DFT results

formula  symmetry  case  functional  theoretical band gap [eV]
ZrHf$_{2}$S$_{6}$  #148  under biaxial strain of +1.5% in the (0001) plane  PBE0@PBE  2.50